At the r2SCAN level, NaCaTi2W2Co4GeAs5 (space group Pm) shows a shear modulus of 59 GPa and an E-modulus of 149 GPa.
At the r2SCAN+rVV10 level, Ga1 Ge3 Ru4 (space group Im-3m) shows a shear modulus of 80 GPa and an E-modulus of 216 GPa.
According to r2SCAN, Ge3 K4 Pb1 (space group P-4b2) has a shear modulus of 9 GPa and an E-modulus of 23 GPa.
At the r2SCAN level, Mg1 S1 (space group P42/mnm) shows a shear modulus of 12 GPa and an E-modulus of 34 GPa.
At the PBEsol level, Al2 Li15 N2 (space group P3m1) shows a shear modulus of 11 GPa and an E-modulus of 29 GPa.
According to r2SCAN+U, α-Cr2O3 has a shear modulus of 120 GPa and an E-modulus of 308 GPa. Measurements on it find a shear modulus of 130 GPa (α-alumina structure, polycrystal, 300 K) and a Young's modulus of 276 GPa (probably elevated).
According to r2SCAN, Ge1 Ir1 (space group Pnma) has a shear modulus of 70 GPa and an E-modulus of 186 GPa.
According to r2SCAN, KAsP2O7 (space group P21/c) has a shear modulus of 15 GPa and an E-modulus of 36 GPa.
According to r2SCAN, Al2 Be1 P4 Sn1 (space group I-4) has a shear modulus of 53 GPa and an E-modulus of 131 GPa.
According to r2SCAN, Co3TiO8 (space group P21/c) has a shear modulus of 100 GPa and an E-modulus of 263 GPa.
According to PBEsol, Ca2Mo2C3 (space group C2/m) has a shear modulus of 59 GPa and an E-modulus of 150 GPa.
According to r2SCAN+U, La3 Nd1 Ni2 O12 Ti2 (space group P-1) has a shear modulus of 80 GPa and an E-modulus of 207 GPa.